{"compound": "C9H10BrIO", "space_group": "P-1", "method": "r2SCAN+rVV10 shifted to the HSE06 gap", "refractive index extrapolated to infinite wavelength": 1.86, "clamped-ion dielectric permittivity ε(∞)": 3.48, "refractive index at 589 nm": 1.92, "birefringence in the long-wavelength limit": 0.519, "Δn at 589 nm": 0.600, "Abbe number V_d": 19}
{"compound": "TiRh4Zn3", "space_group": "I4/mmm", "method": "r²SCAN", "nearest-neighbour Rh–Zn distance [Å]": 2.58, "nearest-neighbour Ti–Rh distance [Å]": 2.61}